Calculated properties

Calculations on Y3CoIn3Si2 (P-62m) with r²SCAN yield a net magnetic moment μ of 0.0 μ_B/atom.

With r2SCAN+rVV10, we obtain for Cs8BeZr6Br20 (Fm-3m) a Bader volume averaged over Cs sites of 40.3 Å^3, a Bader volume averaged over Be sites of 14.9 Å^3, a Bader volume averaged over Zr sites of 15.6 Å^3 and a Bader volume averaged over Br sites of 40.5 Å^3.

With r²SCAN, we obtain for Ba3 Bi2 In9 (Immm, #71) an absorptive part of the interband relative permittivity at 0.5 eV of 84, an absorptive part of the interband relative permittivity at 0.75 eV of 45, an absorptive part of the interband relative permittivity at 1 eV of 33, an absorptive part of the interband relative permittivity at 1.25 eV of 28, an absorptive part of the interband relative permittivity at 1.5 eV of 24 and an absorptive part of the interband relative permittivity at 2 eV of 21.

With r2SCAN shifted to the HSE06 gap, we obtain for KLiSeO3·2H2O (P1, #1) a RI (long-wavelength limit) of 1.57, a high-frequency dielectric constant of 2.47, an index of refraction at 589 nm of 1.59, a birefringence in the long-wavelength limit of 0.071, a birefringence value (Δn) at λ = 589 nm of 0.077 and a reciprocal dispersive power of 47.

With r²SCAN, we obtain for In2 Ir1 Zr6 (P-62m, #189) a net magnetization of 0.063 T and a degree of spin polarisation at the Fermi energy of -18 %.

With r²SCAN, we obtain for N1 Zr6 (P-31m, #162) a L* (CIELAB colour) of 81, a CIE a* of -1, a colour coordinate b* of 2 and a C* value in CIELAB color space of 2.

Calculations on BaSrZnN2 (I4mm) with r²SCAN yield a ⟨q_Bader⟩(Ba) of 1.35 e, a ⟨q_Bader⟩(Sr) of 1.49 e, a ⟨q_Bader⟩(Zn) of 0.53 e and a ⟨q_Bader⟩(N) of -1.69 e.

With r2SCAN shifted to the HSE06 gap, we obtain for lead zirconate (Pbam, #55) a RI (long-wavelength limit) of 2.32, a high-frequency dielectric constant of 5.39, an index of refraction at 589 nm of 2.41, a birefringence in the long-wavelength limit of 0.033, a birefringence value (Δn) at λ = 589 nm of 0.039 and a reciprocal dispersive power of 22. In experiments on PbZrO3 (Pbam), the refractive index is 2.16 (at 589 nm, least principal value) and the electronic permittivity is 4.8.

With r²SCAN, we obtain for Ge1 Hf1 Ta1 (Pnma, #62) an electronic density of states N(E_F) with SO coupling of 0.45 per eV per atom.

With r²SCAN, we obtain for Bi2 Mo1 Sc6 (P-62m, #189) a volume-normalized absorption cross section of a small nanosphere in water (400–700 nm) of 14 μm²/μm³ and a volume-normalized absorption cross section of a small nanosphere in water (700–1350 nm) of 4.3 μm²/μm³.

With r2SCAN+rVV10 shifted to the HSE06 gap, we obtain for Cs2KAlSb2 (Ibam) a n_a(589 nm) of 3.32, a refractive index n_b at 589 nm of 3.22 and a refractive index n_c at 589 nm of 3.38.

With r2SCAN+rVV10, we obtain for caesium hexachloroosmate (Fm-3m, #225) a V/N of 29 Å^3/atom.